compound  space group  theory  result
Y4PdAg2Al  R-3m  DFT-r2SCAN  electrons per atom (filled shells, Y 4d) 2.1; band centre from the Fermi level (filled shells, Y 4d) -2.05 eV; electrons per atom (filled shells, Pd 4d) 9.3; band centre from the Fermi level (filled shells, Pd 4d) -3.38 eV; electrons per atom (filled shells, Ag 4d) 9.7; band centre from the Fermi level (filled shells, Ag 4d) -5.33 eV
NiRuAs  F-43m  DFT-r2SCAN  electrons per atom (filled shells, As 4p) 3.5; band centre from the Fermi level (filled shells, As 4p) -5.34 eV
Bi3SbS6  Cmc2_1  r²SCAN+rVV10  mean Bader basin volume (Bi) 22.7 Å³; mean Bader basin volume (Sb) 23.8 Å³; mean Bader basin volume (S) 28.4 Å³
Cu2Si2AsP3  C2  DFT-r2SCAN  wavelength (dip in reflectance) 570 nm; reflectance (dip in reflectance) 13 %